Calculated properties

PBEsol ΔSCF on r2SCAN+rVV10 geometries gives a surface Sn atom (bonded to 5 O, and to S of the adsorbate; 1.9 Å below the adsorbate-free surface's top heavy atom) beside the adsorbed product of the step OH* + H2S → SH* + H2O on hydroxylated rutile SnO2(110) with 4.7 terminal and 4.7 bridging OH per nm² (θ = 0.78 nm⁻²) (remark: its lab check passed, but had no case like this; the product may have lower forms) a core-level Sn 3d5/2 binding-energy shift (relative to the substrate's own line) of 0.09 eV.
r2SCAN ΔSCF on r2SCAN+rVV10 geometries predicts that a Sn atom (bonded to 4 N) of intact adsorbed Sn(NMe2)4 on bare Ge(100) p(2×2) surface with tilted dimers (θ = 0.78 nm⁻²) (remark: not checked against measurements; at best metastable, as a reacted form is lower; less sure, as electrons probably drifted into a level that the hole pulls down) has a core-level Sn 3d5/2 binding-energy shift (relative to Sn bonded to 4 N in gaseous Sn(NMe2)4) of -0.46 eV and a final-state (screening) part of the Sn 3d5/2 shift (relative to Sn bonded to 4 N in gaseous Sn(NMe2)4) of -2.73 eV.
HSE06 ΔSCF on r2SCAN+rVV10 geometries gives a Sn atom (bonded to 3 Cl, and to 2 O of the surface) of intact adsorbed SnCl4 on bare (0001) surface of α-Al2O3 (θ = 0.73 nm⁻²) (remark: not checked against measurements; partly dissociated, with a bond stretched by over 18%; at best metastable, as a reacted form is lower; less sure, as electrons probably drifted into a level that the hole pulls down) a core-level Sn 3d5/2 binding-energy shift (relative to Sn bonded to 4 Cl in gaseous SnCl4) of -2.16 eV.